Calculated properties

[scalar-relativistic LDA] neutral Si atom interacting with a neutral Co atom in vacuum, lowest-energy electronic solution found, head-on encounter, energy as ECM (remark: not checked against measurements): distance of closest approach at 1000 eV = 0.4522 Å, distance of closest approach at 3000 eV = 0.3001 Å
[GGA-PBEsol] layered hexagonal (held flat) GaN with Zn on 16.7% of the cation sites and Ta on 8.33% of the cation sites, stress-free, one quasi-random Ga36Zn8Ta4N48 cell (remark: not checked against measurements): unit-cell edge length a = 3.350 Å, cell parameter c = 4.678 Å
[harmonic transition-state theory on r²SCAN+rVV10//rev-vdW-DF2] surface reaction Al(CH3)2F_ads → Al(CH3)F_ads + CH3_ads at the Al/Ir-terminated (110) surface of IrAl (remark: the same calculation in rev-vdW-DF2 missed its lab check on barriers): lg(k_fwd/s⁻¹) at 200 °C = 11.8, lg(k_fwd/s⁻¹) at 300 °C = 12.1, lg(k_fwd/s⁻¹) at 400 °C = 12.3, base-10 logarithm of the per-site reverse rate constant in s⁻¹ at 300 °C and unit coverages = 9.6, log10 of the probability of reaction per surface impingement from the gas at 300 °C = 0.0
[rev-vdW-DF2//r²SCAN+rVV10] SiHMe3 adsorbed on hydroxylated monoclinic HfO2(-111), with 2.3 terminal OH and 2.3 bridging OH per nm², not dissociated, surface concentration 0.76E14 cm-2 (remark: not checked against measurements): adsorbate binding energy Eb (more negative = stronger binding) = -0.66 eV
[r2SCAN meta-GGA] Ba-substituted polar orthorhombic HfO2 with Ba on 3.12% of cation sites and 1.56% of the O sites vacant to compensate it, Hf31BaO63 SQS supercell, one configuration, matched to the polar phase's (001) plane at +2% biaxial strain, own lowest-energy orientation (remark: not checked against measurements): computed band-gap energy (counting any defect levels) = 4.53 eV
[DFT-LDA] (Ca, Si)-codoped w-AlN with Ca on 16.7% and Si on 16.7% of cation sites, fully relaxed Al32Ca8Si8N48 supercell, one special quasi-random structure: ε⊥^S (static, E ⊥ c) = 9.48, c-axis static dielectric constant, strain-clamped = 11.08
[r2SCAN meta-GGA] interstitial O at the coincidence interface of Si-terminated NiSi2(111) with Ti-terminated TiN(111), Γ = 1/0.88 atoms/nm², 7:12 interface supercell, twisted by 10.9°, TiN lattice strained -2.8% and -2.8% (remark: not checked against measurements; an idealized interface, with no sites tried inside the TiN; the conductor would break within itself first): E_seg,FS (interstitial site in bulk NiSi2, solute on the NiSi2 fracture surface, negative if favourable) = -1.43 eV
[RPBE-D3//r²SCAN+rVV10] SiH2(NEt2)2 adsorbed on hydroxylated hexagonal La2O3(0001), with 10.0 OH per nm², not dissociated, surface concentration 0.83E14 cm-2 (remark: not checked against measurements; one of several forms of this termination; the surface is metastable, as it has a lower form; a bond of the surface opens): adsorbate binding energy Eb (more negative = stronger binding) = -1.14 eV
[PBEsol on r²SCAN+rVV10 geometries] Zr-substituted perovskite SrTiO3 (1 Zr on Ti sites per 4 formula units), (001)-oriented film under 0% biaxial strain, space group P1, pseudocubic setting with a ≤ b (remark: not checked against measurements; for one orientation of the dopants): average BEC of Sr along a = 2.51 e, bb component of the Born effective charge tensor averaged over Sr sites = 2.51 e, avg. Sr Born effective charge (BEC, cc component) = 2.59 e, average BEC of Zr along a = 6.46 e, bb component of the Born effective charge tensor averaged over Zr sites = 6.48 e, avg. Zr Born effective charge (BEC, cc component) = 6.54 e
[r²SCAN+rVV10] one gold atom on free-standing monolayer 1H-WS2 with a vacancy of one tungsten and all its six sulfur neighbours, at its adsorption site (remark: this method missed its lab check): absolute out-of-plane displacement from the sheet mid-plane = 0.00 Å
[r²SCAN+rVV10//rev-vdW-DF2] the reaction Ta(NH3)I2* → Ta(NH2)I2* + H* on N-terminated ε-TaN(10-11) (remark: this method puts whole depositions too far uphill): reaction energy for separately adsorbed reactants and products = -1.09 eV
[r²SCAN + Boltzmann transport with a constant mean free path] intermetallic LaAl4 (I4/mmm), structure optimized with r2SCAN (remark: this method missed its lab check): ordinary Hall coefficient R0 at 295 K in a weak field parallel to a (negative for electron-like carriers) = 2.04 ×10⁻¹⁰ m³/C, ordinary Hall coefficient R0 in the low-field limit (T = 295 K, H ∥ c, negative for electrons) = 4.18 ×10⁻¹⁰ m³/C, ordinary RH at 295 K (low-field limit, directional average, negative if electron-like) = 2.76 ×10⁻¹⁰ m³/C